1. orthorhombic KAlSTe (Pmm2), on the lattice of KScSTe: GGA-PBEsol calculated band gap 0.00 eV
2. Cd3PbS2Se2 (Pm): HSE06@PBE calculated band gap 1.40 eV
3. orthorhombic Ni2GeSi (Pmc2_1), -3.6% uniaxial strain along [100]: r2SCAN meta-GGA calculated band gap 0.00 eV
4. wurtzite AlN (P63mc), at 10 GPa: GGA-PBEsol calculated band gap 4.44 eV [measured: AlN (wurtzite, P63mc) at ambient pressure: band gap = 6.2 eV (298 K)]
5. BiSbTe3 (Cc): HSE06@PBE calculated band gap 0.51 eV
6. Sc2AlN3 (I4/mmm): r2SCAN meta-GGA calculated band gap 0.70 eV
7. hexagonal SnGe (P6_3mc), +2.4% uniaxial strain along [0001], other dimensions held: r2SCAN meta-GGA calculated band gap 0.00 eV
8. trigonal MgZn7S8 (P3m1), +2% biaxial strain in the (0001) plane: HSE06@PBE calculated band gap 3.14 eV